Calculated properties

aqueous cleavage of the Si-O bond of Si(OSiH3)2(SiH3)-OSiH3 (a cluster model of silicon's native oxide) by H3PO4, 3 additional explicit water molecules, 1 M etchant, associative mechanism by r²SCAN-D4/SMD//B3LYP-D4 (remark: this method missed its lab check; the change with temperature is unreliable) → log10 of the Eyring rate per bond in s⁻¹ (80 °C, 1 mol/L of etchant) 0.1, log10 of the Eyring rate per bond in s⁻¹ (160 °C, 1 mol/L of etchant) 0.2
Si-O bond-breaking step in wet etching of Sn silicate by aqueous HF2⁻ (cluster model SiF3-OSn(OH)3), 3 additional explicit water molecules, 1 M etchant, associative mechanism by LC-ωPBE-D3(BJ)/SMD//B3LYP-D4 (remark: this method missed its lab check; the change with temperature is unreliable; another path, with a much lower barrier, may be taken instead; the metal has fewer neighbors than in many solids, so may react far more easily than its film; the metal may hold too few waters; forms with a further bridge, which can be much lower, were left out) → log10 of the Eyring rate per bond in s⁻¹ (80 °C, 1 mol/L of etchant) 8.3